First-principles data

TaV2Si6 in C222, neutral Ta vacancy, 36-atom cell by PBEsol => electronic density of states near the Fermi level (within about 0.4 eV) 0.392 states/eV per atom
V15Ru in Pm-3m by r2SCAN => a 5.959 Å